First-principles data

Sr6PuO8 in Fm-3m by r2SCAN meta-GGA -> magnetic moment 0.00 μB/atom
Rb2InNpBr6 in P21/c by r²SCAN+rVV10 -> magnetic moment 0.40 μB/atom